With hybrid DFT (HSE06), we obtain for PtAuSb (C2/m, No. 12) a calculated band gap of 0.00 eV.
With hybrid DFT (HSE06), we obtain for Cs2RbMnCl6 (I4/mmm, No. 139) a calculated band gap of 1.64 eV.